DFT results

When NiPdV2O8 (space group P-3m1) is calculated with r²SCAN+U and HSE06, the ion-clamped dielectric constant is 5.59, the ε_ion is 5.39, the refractive index is 2.36, the optical birefringence is 0.253, the reflectance R (hν < Eg) is 0.164 and the electronic polarizability is 21.4 Å³ per formula unit.